Computed values

pristine Cu(100), surface Cu atom (bonded to 8 Cu, and to Cl and Hf of the adsorbate; 0.1 Å above the adsorbate-free surface's top heavy atom; one of 4 alike) beside intact adsorbed HfCl4, adsorption density 0.99 nm⁻²
functional: PBEsol ΔSCF on r2SCAN+rVV10 geometries
remark: its lab check passed, but had no case like this
EB(Cu 2p3/2) (EF = 0, calibrated to one experimental line): 932.51 eV
XPS chemical shift of Cu 2p3/2 from the substrate component: -0.31 eV